First-principles data

crystal	space group	system	theory	remark	result
gas-phase reaction WOCl4(NH3) → WOCl4 + NH3	-	-	a collision-limit estimate on PBE0-D3(BJ)	not checked against measurements	maximum possible log10 k∞ at 200 °C, k∞ in s⁻¹ 6.6; maximum possible log10 k∞ at 300 °C, k∞ in s⁻¹ 8.3; maximum possible log10 k∞ at 400 °C, k∞ in s⁻¹ 9.5
a-In-Zn-O (cation ratio In:Zn = 5:1)	-	In atom (bonded to 6 O; 2.81 Å from the defect) at interstitial H (charge -1; as a hydroxyl; nearest metals In at 2.7 Å, In at 2.8 Å, In at 2.8 Å, In at 2.8 Å and In at 2.9 Å)	HSE06 on r2SCAN geometries	such values missed their lab check, which had only other elements; a learned potential made the glass; metals trap two of the electrons, and in HSE06 such forms are almost never as stable as charge +1; includes a lasting rearrangement of the glass	¹¹⁵In C_Q 146 MHz
lanthanum monobismuthide	Fm3̄m, No. 225	DFT-r2SCAN optimised crystal structure	PBEsol	without dispersion, so weakly bound layers or chains may lie too far apart	ballistic conductance per unit area across the (001) plane 0.0627 ×10¹⁵ S/m²; ballistic conductance per unit area across the (110) plane 0.0648 ×10¹⁵ S/m²; ballistic conductance per unit area across the (111) plane 0.0668 ×10¹⁵ S/m²
silicon dangling bond back-bonded to three nitrogen atoms near the interface of Si₃N₄ with the (11̄00) surface of GaN	-	5.0 Å into the amorphous Si3N4 from interface 2, total charge 0, reaction: Si• + H2 → Si-H + H	r²SCAN	one path at one site in one model; the released atom ends up bonded, not free; an end point may not be fully relaxed; the bonds that change differ from those named; not checked against measurements	EIS relative to neutral DB + H₂(g) 0.63 eV; reaction energy for infinitely separated reactants and products 0.90 eV